First-principles data

SCAN run on In1 Ni6 Ti1 in P4/mmm, on the lattice of VNi6In finished: theoretical band gap = 0.00 eV
HSE06 run on ZrSe2 (zirconium diselenide) in P21/m finished: theoretical band gap = 1.29 eV; vs experiment: ZrSe2 (1T, P-3m1): band gap = 1.1 eV
PBEsol run on Ge2 Si2 Ta1 Ti1 in C2 finished: E_form = -0.50 eV per atom
PBEsol run on metacinnabar (mercury sulfide) finished: average κ_L at 300 K = 1.824 W/m-K, lattice thermal conductivity (κ_xx + κ_yy + κ_zz)/3 at 300 K with one isotope per element = 1.830 W/m-K
PET-OMat-S (machine-learned potential) run on Cd5 S1 Se3 Te1 in Imm2 finished: volume = 30.3 Å³/atom
r²SCAN+D3(BJ) run on ordered Ge0.5Si0.5C in P-6m2 finished: volume = 15.0 Å³/atom
PBEsol run on Bi1 In4 Sb2 Se1 in I-42m, -1% biaxial strain in the (100) plane finished: density of electronic states g(E) within roughly 0.2 eV on either side of the Fermi level = 0.261 states/eV per atom, elastic strain energy = 0.866 meV atom⁻¹, direction-averaged in-plane stress σ_ip (positive for tension) = -0.396 GPa
rMS-RPBEl run on Nb1 Si1 in Cmcm finished: density of electronic states g(E) within roughly 0.2 eV on either side of the Fermi level = 0.536 states/eV per atom, average Fermi velocity = 5.236 10⁵ m/s
PBEsol run on Al4 As1 Ga2 Sb5 in P3m1 finished: E_form = -0.15 eV per atom
HSE06 run on O6 Pb1 Sc2 Sn1 in R3, +2% biaxial strain in the (0001) plane finished: lowest zone-center optical phonon frequency (negative if imaginary) = 74.61 cm^-1
BEEF-vdW run on Al2 As2 Ga1 Sb1 in Imm2, +3.6% biaxial strain in the (010) plane finished: elastic strain energy = 24.71 meV atom⁻¹, direction-averaged in-plane stress σ_ip (positive for tension) = 4.078 GPa
TPSS run on C3 Ti1 V1 W1 in P3m1, -0.5% biaxial strain in the (10-10) plane finished: theoretical band gap = 0.00 eV
LDA run on Al1 H1 P1 Rb1 in P63mc, +3% biaxial strain in the (0001) plane, other dimensions held finished: theoretical band gap = 1.90 eV
r²SCAN run on Cu2 Ge1 Hg1 S1 Se1 Te2 in Cm, on the lattice of Cu2HgSiSTe2Se (remark: without LO-TO splitting) finished: highest Γ-point phonon frequency = 329 cm^-1
r²SCAN run on C1 N3 Nb2 V2 in P4mm, on the lattice of Ti2Nb2CN3 finished: density of electronic states g(E) within roughly 0.2 eV on either side of the Fermi level = 0.746 states/eV per atom
HSE06 run on Cu1 Ti1 W1 in I4mm finished: density of electronic states g(E) within roughly 0.2 eV on either side of the Fermi level = 0.670 states/eV per atom, average Fermi velocity = 3.697 10⁵ m/s